formula & system & functional & remark & Si 2p3/2 BE (vs. E_vac of the adsorbate-free surface, one-point calibration to experiment) [eV] & ΔBE(Si 2p3/2) vs. the substrate peak [eV] \\
\hline
pristine β-Si₃N₄(101̄0) & surface Si atom (bonded to 3 N, and to Cl of the adsorbate; 0.4 Å above the adsorbate-free surface's top heavy atom) beside reacted BCl3 (split into BCl2 (on N) and Cl (on Si)), coverage 0.76 × 10¹⁴ cm⁻² & HSE06 ΔSCF on r2SCAN+rVV10 geometries & its lab check passed, but had no case like this; other products may be lower & 108.06 & 0.62 \\